Calculated properties

Task: estimate the WC result for VW2MoSi8 (space group No. 10) ((010) biaxial strain, ε = +2%).
Answer: density of states within about 0.4 eV of the Fermi energy 0.261 states/eV per atom

Task: estimate the rev-vdW-DF2 result for TaMoS2Se2 (space group No. 156) ((0001) biaxial strain, ε = +1.5%) (remark: doubtful: the average over energy may be far from the value at the Fermi level itself, and can even change the other way).
Answer: density of states within about 0.4 eV of the Fermi energy 0.364 states/eV per atom

Task: estimate the DFT (LDA) result for Hf3Ti2NbN6 (space group No. 38).
Answer: density of states within about 0.4 eV of the Fermi energy 0.351 states/eV per atom

Q: What does DFT (LDA) give for Mo6PbS8 (space group No. 148) ((0001) biaxial strain, ε = +3%) (remark: doubtful)?
A: The density of states within about 0.4 eV of the Fermi energy is 0.502 states/eV per atom.

Task: estimate the DFT-PBE result for Pt6STe5 (space group No. 8) (shear strain of +3.6% between the [100] and [010] directions).
Answer: density of states within about 0.4 eV of the Fermi energy 0.467 states/eV per atom

Task: estimate the LAK result for ZrTa2C3 (space group P-3m1) (+2.4% biaxial strain in the (0001) plane).
Answer: density of states within about 0.4 eV of the Fermi energy 0.259 states/eV per atom

Q: What does r²SCAN+SOC give for Pb2SnNb3O9 (space group No. 164) ((0001) biaxial strain, ε = +1.6%)?
A: The density of states within about 0.4 eV of the Fermi energy is 0.384 states/eV per atom.

Q: What does revPBE give for FeNi2O4 (space group No. 227) ((001) biaxial strain, ε = -1.5%) (remark: doubtful)?
A: The density of states within about 0.4 eV of the Fermi energy is 0.746 states/eV per atom.

Q: What does DFT-PBE give for Nb2WVO8 (space group No. 12) (remark: not the ground state)?
A: The density of states within about 0.4 eV of the Fermi energy is 0.547 states/eV per atom, the spin polarization ratio near the Fermi energy is 10.66 % and the maximum local spin moment is 1.469 μ_B.

Q: What does r²SCAN+rVV10 give for BiSbTe4 (space group No. 31)?
A: The density of states within about 0.4 eV of the Fermi energy is 0.651 states/eV per atom.

Q: What does DFT (r2SCAN) give for TiIr2NbO8 (space group Cmmm)?
A: The density of states within about 0.4 eV of the Fermi energy is 0.287 states/eV per atom.

Q: What does rev-vdW-DF2 give for PtSnV2Se8 (space group P3m1)?
A: The density of states within about 0.4 eV of the Fermi energy is 0.510 states/eV per atom, the spin polarization ratio near the Fermi energy is 66.43 % and the maximum local spin moment is 1.321 μ_B.